Calculated properties

r2SCAN meta-GGA run on Cu1 Nb2 Ta1 W4 in R-3m, No. 166 finished: compression modulus = 241 GPa
MACE-MPA-0 (machine-learned potential) run on Co5 Pd2 W1 in Fmmm, No. 69 finished: compression modulus = 193 GPa
SevenNet-0 (machine-learned potential) run on Cd1 Sr5 in P4/mmm, No. 123 finished: compression modulus = 15 GPa
SevenNet-0 (machine-learned potential) run on IrCu12Ga3 in P4/mmm finished: compression modulus = 123 GPa
DFT (PBEsol) run on TaNb2WC4 in R3m finished: compression modulus = 343 GPa
MACE-MPA-0 (machine-learned potential) run on Au1 O2 Sb1 in P6_3/mmc, No. 194 finished: compression modulus = 74 GPa
DFT (PBEsol) run on Ca1 La1 Ni2 Pb2 in P-3m1, No. 164 finished: compression modulus = 67 GPa
PET-OMat-S (machine-learned potential) run on Au1 In2 Pd11 Sc2 in I4/mmm, No. 139 finished: compression modulus = 139 GPa
PET-MAD-S 1.6 (machine-learned potential) run on La1 Pt1 Sn2 in Cmcm, No. 63 finished: compression modulus = 69 GPa
SevenNet-l3i5 (machine-learned potential) run on Rb2TeO2F4 in I4/m finished: compression modulus = 10 GPa
PET-OMAD-S (machine-learned potential) run on Pb2HgSSe2 in I4mm finished: compression modulus = 54 GPa
DFT (PBEsol) run on MnFe2Al3 in P4/mmm finished: compression modulus = 176 GPa
r²SCAN+D3(BJ) run on C23H11F5Se2S2 in P-1, No. 2 finished: compression modulus = 10 GPa
MACE-MPA-0 (machine-learned potential) run on Fe1 Hf2 Pb1 in Cmcm, No. 63 finished: compression modulus = 95 GPa
DFT (PBEsol) run on Mg6GeO8 in Fm-3m finished: compression modulus = 145 GPa
PET-OMat-S (machine-learned potential) run on Al5 Bi7 Ga2 in R3m, No. 160 finished: compression modulus = 37 GPa
PET-MAD-S 1.6 (machine-learned potential) run on Al3P2As in C2/c finished: compression modulus = 97 GPa
PET-OMat-S (machine-learned potential) run on CdHgSSe in P3m1 finished: compression modulus = 47 GPa
SevenNet-0 (machine-learned potential) run on Al1 Cu1 Se2 in Pmn2_1, No. 31 finished: compression modulus = 56 GPa [experiment: Al1 Cu1 Se2 (chalcopyrite, I-42d): bulk modulus = 84 GPa]
MACE-MPA-0 (machine-learned potential) run on Al1 Ge1 Mn6 in P-6m2, No. 187 (remark: not the ground state) finished: compression modulus = 99 GPa
DFT (PBEsol) run on quaternary Heusler MnRhCoSn in F-43m, No. 216 finished: compression modulus = 192 GPa
MACE-MPA-0+D3(BJ) (machine-learned potential) run on Cd2 Ga1 Li1 Se4 in I-42m, No. 121 finished: compression modulus = 43 GPa
PET-OMat-S (machine-learned potential) run on Al3 Ga3 In2 P8 in P3m1, No. 156 finished: compression modulus = 72 GPa
PET-MAD-S 1.6 (machine-learned potential) run on NaCaInF6 in P3 finished: compression modulus = 95 GPa
DFT (PBEsol) run on Cu1 Pd7 in Fm-3m, No. 225 finished: compression modulus = 199 GPa
SevenNet-l3i5 (machine-learned potential) run on F6 Re1 Sr1 in R-3, No. 148 finished: compression modulus = 14 GPa
HSE06 hybrid DFT run on Be1 Cd1 Se2 in I-42d, No. 122 finished: compression modulus = 64 GPa
rVV10 run on C12H10Cl2ZnN2O4 in P-1, No. 2 finished: compression modulus = 22 GPa
Stillinger-Weber (force field) run on Cd2 S3 Zn1 in Cc, No. 9 finished: compression modulus = 66 GPa
r2SCAN meta-GGA run on F1 Ge1 H5 Rb2 in I4mm, No. 107 finished: compression modulus = 19 GPa
AM05 run on Cl3 Cs1 Li2 in P-4m2, No. 115 finished: compression modulus = 19 GPa
HSE06 hybrid DFT run on La4In2O in I4/mmm finished: compression modulus = 56 GPa